Calculated properties

Within HSE06, potassium metastannate [#36] is found to have a computed min. direct gap of 3.99 eV.